Simulation summary

## low-density non-crystalline InGaZnO4 (mass density 5.53 g/cm³), O atom (bonded to 3 In and 1 Ga; 3.32 Å from the defect) at an O vacancy (charge +2; the missing O was bonded to 2 In and 1 Zn; nearest metals In at 2.2 Å, In at 2.4 Å, Zn at 2.6 Å, Zn at 3.7 Å and Zn at 3.7 Å)
r2SCAN results
remark: not checked against measurements; a learned potential made the glass; without the cell's charged background, about 0.2 eV higher per unit of positive charge; with the core hole its sign may differ
initial-state O 1s binding energy relative to the average for oxygen in the defect-free film: 0.38 eV
ΔEB(O 1s, initial state) with respect to the same site in the defect-free cell: 0.15 eV